{"compound": "PtVO4", "space_group": "I41md, no. 109", "method": "DFT (HSE06)", "energy gap Eg of the HSE06 starting point for one-shot GW [eV]": 2.03}
{"compound": "Ba3Fe2O6", "space_group": "I4/mmm", "method": "DFT (HSE06)", "energy gap Eg of the HSE06 starting point for one-shot GW [eV]": 3.02}